DFT results

Compound; Symmetry; System; Functional; Remark; Result
CrBO3 (01-18) surface; R-3c; top layer O, then CrBO; r2SCAN+U; -; surface relaxation Δz of the outer O atoms (relative to the slab center, outward positive) 0.03 Å
Al2La4O9; P21/c; V_O, site 4e at 0.43 0 0.11; DFT-HSE06; further charges may be stable; "(2+/+) level relative to the valence band maximum 3.61 eV; (2+/+) level's depth below the conduction band minimum 2.11 eV; (+/0) level relative to the valence band maximum 4.80 eV; (+/0) level's depth below the conduction band minimum 0.92 eV"